Computed values

| Formula | Theory | Remark | Longest I-Si bond length in the adsorbate [Å] |
|---|---|---|---|
| SiI4 adsorbed on Si-terminated t-WSi2(112) | rev-vdW-DF2 | a pose with a barely broken bond is lower; some starts fell apart, so it may be short-lived | 2.51 |